Computed values

| Formula | Space group | Theory | Calculated G0W0 band gap without excitonic effects [eV] |
|---|---|---|---|
| monoclinic hafnium molybdate | C2/c | G0W0@r2SCAN, before the exciton | 4.98 |
| BaHfN2 | P4/nmm | G0W0@r2SCAN, before the exciton | 2.47 |
| YInO3 | P63cm | G0W0@r2SCAN, before the exciton | 4.00 |
| SiO2 (silicon dioxide) | Cm | G0W0@r2SCAN, before the exciton | 9.81 |